Within hybrid DFT (HSE06), the In_Ge defect (site 1 of 3) in a sheet of Ge4SSe3 (substituted fraction x = 1/16) (remark: doubtful: the k-mesh, or the interpolation on it, may be too coarse) is found to have an electron work function of 4.05 eV.
Within hybrid DFT (HSE06), CaPt2ScTi(100) (I-4m2) (thickness t = 13.1 Å) is found to have an electron work function of 3.28 eV.